First-principles data

* CrF₆Tl (R3̄), +0.75% biaxial strain in the (0001) plane: r2SCAN+rVV10 volume per atom 13.0 Å3/atom
* ordered AlP₀.₅Sb₀.₅ (I4̄2d), -2.4% uniaxial strain along [100]: PET-OMat-S (machine-learned potential) volume per atom 24.8 Å3/atom
* Hf₂Ir₆Sc₃Zr (Cmmm): r2SCAN meta-GGA unit-cell parameter a 4.424 Å, b-axis lattice constant 13.26 Å, lattice constant c 6.999 Å, mass per unit volume 14.04 g/cm^3, ⟨d_NN⟩ 2.808 Å
* As₃PTe₆ (P2₁/m): DFT (PBEsol) formation energy 0.05 eV atom⁻¹
* C4H10N4Se2 (P-1), at 4 GPa: r2SCAN+rVV10 directionally averaged hole effective mass (harmonic mean) 1.454 m0
* KLiCdO2 (C2/m): SevenNet-0 (machine-learned potential) formation energy -1.38 eV atom⁻¹
* Ag2NiPbO4 (P2/m), on the lattice of Na2NiPbO4: BEEF-vdW computed band gap 0.00 eV
* Cl₆CsFeMn (P3̄1m): SOGGA mean density of states in a window of roughly ±0.4 eV centred on E_F 0.610 states/eV per atom, spin polarisation of the electronic states near the Fermi level -22.21 %, largest atomic spin magnetic moment 4.112 μB
* GeS₂Sc₄Si (Cmmm): PET-MAD-S 1.6 (machine-learned potential) (remark: without LO-TO splitting) highest phonon wavenumber at q = 0 (without LO–TO splitting) 335 cm-1
* BiCsKLaTe₄ (P2/m): PET-OMat-S+D3(BJ) (machine-learned potential) bulk modulus B 27 GPa
* magnesium boronitride (Mg₃BN₃) (P4/mmm): HSE12s computed direct gap E_g,dir 1.626 eV
* AlFN (C2/m), on the lattice of InNF: r2SCAN+rVV10 directionally averaged hole effective mass (harmonic mean) 0.760 m0